Calculated properties

[DFT-HSE06] LiHSO4 (P21/c), (100) surface, ending in H over O and S, from the bulk band edges: EA = 0.05 eV
[DFT-r2SCAN] α-NaAlH4, (101)-oriented surface, terminated by Na over H, from the bulk band edges: EA = 0.77 eV
[DFT-HSE06] CaFeF5 (P2_1/c, monoclinic), (001)-oriented surface, terminated by a half-occupied layer of F over F, Fe, F, F, F, 2 Ca, F, F, F, Fe, F, 2 F and F, from the bulk band edges: EA = 4.42 eV
[DFT-r2SCAN] Sr2Ru3O10 (P-1, triclinic), (001)-oriented surface, terminated by a half-occupied layer of O over a half-occupied layer of Ru, a half-occupied layer of O and Sr, from the bulk band edges: EA = 4.99 eV
[DFT-HSE06] MnGe2F6 (P2_1/c, monoclinic), (010)-oriented surface, terminated by Ge over F, F and F, from the bulk band edges: EA = 1.73 eV
[DFT-HSE06] monoclinic Cu2GeS3 (Cc, monoclinic), (010)-oriented surface, terminated by CuGeS2 over Cu2S2, from the bulk band edges: EA = 4.50 eV
[DFT-HSE06] SrGa2As2 (P2/m, monoclinic), (001)-oriented surface, terminated by Ga over As, from the bulk band edges: EA = 3.11 eV
[DFT-HSE06] SbSiSe3 (R-3, rhombohedral), (10-14)-oriented surface, terminated by Se over Se, Sb and Si, from the bulk band edges: EA = 4.26 eV
[DFT-HSE06] Sn2P2Se6 (P2_1/c, monoclinic), (001)-oriented surface, terminated by Se over Sn, from the bulk band edges: EA = 3.99 eV
[r2SCAN+U] Sr3MnSn2O9 (P-3m1), (10-10) surface, ending in half a plane of O over SrSnO, 2 O and SrSnO, from the bulk band edges: EA = 5.41 eV
[DFT-r2SCAN] AgScCr2O8·2H2O (P-1, triclinic), (01-1)-oriented surface, terminated by H over a half-occupied layer of Ag and OH, from the bulk band edges: EA = 4.52 eV
[DFT-HSE06] In3PS3 (Pmn21), (010) surface, ending in InS over S, InS and InP, from the bulk band edges: EA = 5.22 eV